Compound & Case & Method & Remark & Result \\
\hline
amorphous HfO₂ with 6.7 OH groups/nm² & intact adsorbed AlMeCl2, surface coverage 0.84 nm⁻² & r2SCAN on r2SCAN+rVV10 geometries & one small patch, and a learned potential made the glass; partly dissociated, with a bond stretched by over 18% & vacuum level (VL) shift due to the adsorbate, referenced to the adsorbate-free surface 0.91 eV \\
tantalum adatom on a free-standing trigonal-prismatic (2H) WS₂ monolayer & - & rev-vdW-DF2 & - & equilibrium charge state at midgap 0.00 e \\
amorphous In-Zn-O with In:Zn = 2:1 & O atom (bonded to 3 In; to 3 In and 1 Zn without the defect; 3.60 Å from the defect) at two interstitial H from a split H2 (charge 0; as one H on metal and a hydroxyl; the metals nearest to either H are Zn at 1.6 Å, Zn at 2.4 Å, In at 2.5 Å, Zn at 2.6 Å and In at 2.7 Å) & r2SCAN & such values missed their lab check; a learned potential made the glass; the sign means little, as η is near 1 & ¹⁷O quadrupole coupling constant (C_Q) -3.63 MHz; EFG tensor asymmetry 0.96 \\
GaF₃(011̄2) (6-fold coordinated site) & reaction Ga(C2H5)* + F* + Zn(C2H5)2(g) → Ga(C2H5)2* + ZnF(C2H5)(g) at a top Ga atom (originally bonded to 6 F), 2.01 nm² surface cell & RPBE//r2SCAN+rVV10 & not checked against measurements; a state may be metastable & ligand uptake energy (negative = exothermic) 0.12 eV \\